Q: What does r2SCAN give for Al2O7Rb2V2 [P1]?
A: The magnetization M is 0.3 μB per atom.

Task: estimate the PBE result for CrN4W3 [P3m1] (using the W3MoN4 cell parameters) (remark: doubtful).
Answer: magnetization M 0.2 μB per atom

Task: estimate the PBE+U result for F7LiNaNi2 [C2/m].
Answer: magnetization M 0.2 μB per atom

Q: What does PBE give for Co3Ni3TiW [Pmm2]?
A: The magnetization M is 0.1 μB per atom.

Task: estimate the WC result for antiperovskite Mn4N [Pm-3m] (remark: doubtful).
Answer: magnetization M 0.2 μB per atom
Measurements on Mn4N (Pm-3m) find a saturation moment per atom of 0.234 μB (4.2 K, ferromagnetic component, neutron diffraction).

Task: estimate the PW91 result for AsFeO6Pb2 [Fm-3m] (under an applied pressure of 5 GPa).
Answer: magnetization M 0.5 μB per atom

Q: What does rSCAN give for IrMn [P4/mmm] (remark: not the ground state)?
A: The magnetization M is 1.5 μB per atom.

Q: What does optB88-vdW give for NiPS3 [C2/m] (+3.6% shear strain between [010] and [001])?
A: The magnetization M is 0.0 μB per atom.